First-principles data

C (Fd-3m), Pt on C's site, charge +1, spin 1/2, about C3v symmetry, nucleus: Pt with 7 C at 1.86 to 2.52 Å, part of the defect, 1.86 Å from the atom with the most spin by HSE (remark: transition-metal guests' couplings missed their lab check; the orbital term is left out, and may be large) -> anisotropic ¹⁹⁵Pt hyperfine coupling constant b (A∥ = a + 2b) 597 MHz
4H-SiC (P63mc), interstitial Pt, 4H polytype, charge +1, spin 1/2, about C1 symmetry, nucleus: Pt with 3 C at 1.93 to 2.18 Å and 4 Si at 2.14 to 2.53 Å, part of the defect, 1.93 Å from the atom with the most spin by HSE (remark: transition-metal guests' couplings missed their lab check; the orbital term is left out, and may be large) -> anisotropic ¹⁹⁵Pt hyperfine coupling constant b (A∥ = a + 2b) -90.3 MHz